## decomposition of surface-bound (CH3)3CNH2 to surface-bound CH3C(CH2)(CH3)NH2 and H on Mo(110) with 10.7 coadsorbed O atoms per nm², surface cell area 1.12 nm²
RPBE//rev-vdW-DF2 results
remark: the layer has a lower arrangement that the search missed; the layer rearranges into a higher form than its reference, and a lower one may exist
activation barrier from the adsorbed reactant: 1.25 eV
energy of the transition state less that on the clean surface, both relative to the gas: 0.51 eV

## elementary step Si2H6* → SiH3SiH2* + H* on NiSi(111) (Ni/Si termination, CH2CHCH2 precoverage 1.7 nm⁻²), surface cell area 1.16 nm²
optB88-vdW//rev-vdW-DF2 results
remark: the same calculation in rev-vdW-DF2 missed its lab check on clean surfaces' barriers
reverse activation barrier from the separately adsorbed products: 1.34 eV
energy of the transition state relative to the gas-phase reactant: -0.33 eV

## the gas-phase ligand exchange MoOCl4 + Ga(CH3)3 → MoO(CH3)Cl3 + Ga(CH3)2Cl
CCSD(T)//ωB97X-D3(BJ) results
remark: not checked against measurements
reaction enthalpy at 298 K: -64.9 kJ/mol

## gas-phase dissociative ionization e⁻ + Pt(CO)2(NCMe) → Pt(CO)(NCMe) + CO⁺ + 2 e⁻, NCMe: acetonitrile
PBE0-D3(BJ)//ωB97X-D3(BJ) results
remark: not checked against measurements
thermochemical threshold energy at 0 K: 14.86 eV

## elementary step cyclo[C(C(CH)(CH3))CHCHC(CH3)(O)CHCH]* -> cyclo[C(C(CH)(CH3))CCHC(CH3)(O)CHCH]* + H* on the Ru(10-11) surface
RPBE//rev-vdW-DF2 results
remark: not checked against measurements
reaction energy (each species adsorbed separately): -0.39 eV

## gaseous AlCl(NHtBu), name: (tert-butylamido)chloroaluminium
G0W0@ωB97X-D3(BJ)//ωB97X-D3(BJ) results
remark: not checked against measurements
binding energy of occupied level 1 (counted from the highest, with levels of like energy grouped): 8.3 eV
binding energy of occupied level 2 (counted from the highest, with levels of like energy grouped): 9.2 eV
binding energy of occupied level 3 (counted from the highest, with levels of like energy grouped): 11.7 eV
binding energy of occupied level 4 (counted from the highest, with levels of like energy grouped): 11.8 eV
binding energy of occupied level 5 (counted from the highest, with levels of like energy grouped): 11.8 eV
binding energy of occupied level 6 (counted from the highest, with levels of like energy grouped): 12.4 eV

## transition state of the gas-phase silylation TaH3Cp2 + SiH4 → TaH3(SiH3)Cp + CpH, singlet reaction channel
ωB97X-D3(BJ) results
Ta-C distance (breaking bond): 2.29 Å
Ta-C Mayer bond order (breaking bond): 2.05
H-Si distance (breaking bond): 2.74 Å
H-Si Mayer bond order (breaking bond): 0.02
Ta-Si distance (forming bond): 2.76 Å
Ta-Si Mayer bond order (forming bond): 0.48

## a-In-Ga-O (cation ratio In:Ga = 1:5), O atom (bonded to 3 Ga; 3.17 Å from the defect) at an O vacancy holding one H (charge -1; as H on metal; the missing O was bonded to 3 Ga; nearest metals Ga at 2.0 Å, Ga at 2.2 Å, Ga at 2.2 Å, Ga at 3.4 Å and In at 3.5 Å)
r2SCAN meta-GGA results
remark: not checked against measurements; a learned potential made the glass; it may ionize in a larger cell; metals trap two of the electrons, and in HSE06 such forms are almost never as stable as charge +1; without the cell's charged background, about 0.2 eV higher per unit of positive charge; with the core hole its sign may differ
initial-state O 1s binding-energy shift (relative to its element's mean in the defect-free film): 0.24 eV
initial-state O 1s binding-energy shift (relative to the same atom without the defect): 0.19 eV